First-principles data

- aqueous C2H5NO2, singlet, protonated at O on N and amide N; ligand, in any protonation state: acetohydroxamate: B3LYP-D4/C-PCM with 12 explicit outer waters mean number of H-bonds donated by the solute to the outer waters 2, average number of hydrogen bonds accepted from outer-sphere water molecules 3